compound & symmetry & system & functional & remark & hybrid-DFT (HSE06) adsorption energy for *F [eV] \\
\hline
YScO2(O2) & Cm & (010) surface & the study of adsorption in HSE06 (starting from r2SCAN's structures) & - & -0.09 \\
Sc4In2O9 & P-3c1, No. 165 & (0001) surface & the study of adsorption in HSE06 (starting from r2SCAN's structures) & - & 0.953 \\
CaO & - & (100) surface & the study of adsorption in HSE06 (starting from r2SCAN's structures) & - & 1.175 \\
ordered Sr0.25Ca0.75HfO3 & Pm, No. 6 & (100) surface, slab: large & the study of adsorption in HSE06 (starting from r2SCAN's structures) & on one of two sides that nearly tie & 0.686 \\
Sr3Hf2O7 & Ccce, No. 68 & (100) surface & the study of adsorption in HSE06 (starting from r2SCAN's structures) & - & 0.302 \\
Sc3Ga5O12 & Ia-3d & (110) surface & the study of adsorption in HSE06 (starting from r2SCAN's structures) & - & -0.23 \\
CaC2-type BaO2 & - & (001) surface, slab: large & the study of adsorption in HSE06 (starting from r2SCAN's structures) & - & 1.221 \\
Sc2In4O9 & P-3c1, No. 165 & (01-12) surface & the study of adsorption in HSE06 (starting from r2SCAN's structures) & - & 1.15 \\
BaCdO2 & Pnma, No. 62 & (011) surface & the study of adsorption in HSE06 (starting from r2SCAN's structures) & - & 0.50 \\